Computed values

* Nb2S4Se4SnW [Pmm2]: PBE+rVV10L D(E) averaged from about 0.4 eV below to about 0.4 eV above EF 0.454 states/eV per atom
* SnGe6C [P3m1], neutral Sn vacancy, 32-atom cell, from the pure elements: MACE-MPA-0 (machine-learned potential) E_f 3.35 eV
* CSi3 [P3m1], (11-20) surface, 10.1 Å film: GGA-PBE D(E) averaged from about 0.2 eV below to about 0.2 eV above EF 0.174 states/eV per atom
* (100)-oriented PdPtSi surface [I-4m2], 10.2 Å film: PW91 (remark: doubtful: it includes the strain energy of another functional's geometry) surface energy σ 1.27 J m-2
* A15 GaNb3: r²SCAN D(E) averaged from about 0.4 eV below to about 0.4 eV above EF 1.196 states/eV per atom
* gamma-GaSe [R3m], free-standing 2D crystal, 3 layers: rVV10 CBM depth below vacuum 4.62 eV [measured: GaSe (phase not stated): electron affinity = 3.35 eV]
* Ga2Al2N3P [P3m1], neutral N-on-P antisite, 32-atom cell: GGA-PBEsol D(E) averaged from about 0.4 eV below to about 0.4 eV above EF 0.051 states/eV per atom
* (010)-oriented Al2As3Ga surface [Imm2], 6.1 Å film: GGA-PBEsol (remark: doubtful: it includes the strain energy of another functional's geometry) surface energy σ 0.88 J m-2
* ordered PtSe0.25S1.75 [P3m1]: PBE+D3(BJ) E_f -0.45 eV per atom
* Sb2V3 [R-3m]: rev-vdW-DF2 D(E) averaged from about 0.4 eV below to about 0.4 eV above EF 0.813 states/eV per atom
* S2Se2SnZr [P2/m], free-standing 2D crystal, 1 layer: PBE+D3(BJ) mean nearest-neighbour (NN) spacing 2.584 Å, geometric thickness (center to center of the outermost atoms) 3.140 Å, a-axis lattice constant 3.674 Å, b 6.590 Å
* ordered NiGe0.5Si0.5 [Pmc2_1]: PET-OMat-S (machine-learned potential) (remark: without LO-TO splitting) highest Γ-point phonon frequency 363 cm⁻¹
* (001)-oriented MoOSe surface [P2_13], 5.6 Å film: GGA-PBEsol (remark: doubtful: the cells may differ in a second way, such as a distortion that only some of them made, so their differences needn't come from the stated change) surface energy σ -0.17 J m-2
* FeNiB2 [Amm2], (010) surface, 8.6 Å film: RPBE (remark: doubtful: it includes the strain energy of another functional's geometry) surface energy σ 2.81 J m-2
* Br4Cs2GeI2Pb [I4/mmm]: GGA-PBEsol volume per atom 39.0 Å³ per atom
* Sn2SiGe3 [P3m1], neutral Sn interstitial, 24-atom cell, from the pure elements: DFT-LDA E_f 2.92 eV
* (100)-oriented Al5Zn2 surface [C2/m], 9.4 Å film: GGA-PBE mean nearest-neighbour (NN) spacing 2.738 Å, separation of the film's two opposite outermost atomic planes 8.581 Å, smallest interatomic separation 2.692 Å
* ordered CsCl0.5Br0.5 [P4/mmm], point defect Vac_Cl^{0}, under +1.2% of biaxial strain in the (001) plane, 32-atom cell: GGA-PBEsol net magnetic moment of the simulation cell (spin only) 1 μ_B, maximum atom-resolved spin moment 0.017 μ_B
* HfSnS4 [I-4], Ga substituting for Sn, 1 in 5: GGA-PBE (remark: doubtful) avg. dopant–NN distance (4 neighbors) 2.317 Å
* (101)-oriented Bi2O2Se surface [I4/mmm], 7.3 Å film: DFT-LDA CBM depth below vacuum 3.25 eV
* BaO6SrTi2 [P4mm], point defect Vac_O^{0} (site 2 of 4), 30-atom cell: GGA-PBEsol average outward breathing displacement of the defect's nearest neighbours 0.100 Å, maximum host-atom displacement 0.174 Å
* GeO4Pb [Pmn2_1]: DFT-LDA (remark: doubtful: the gap is so narrow that the bands may be inverted) effective mass of electrons 0.50 m_0
* face-centered cubic Ni, point defect Zn_Ni, 6.25% Zn: DFT-LDA a-axis lattice constant 3.438 Å, avg. dopant–NN distance (12 neighbors) 2.450 Å, per-atom volume change ΔV/V0 1.139 %
* N5Nb2Ta [Cmc2_1]: GGA-PBE harmonic mean of the directional hole effective masses 0.550 m_0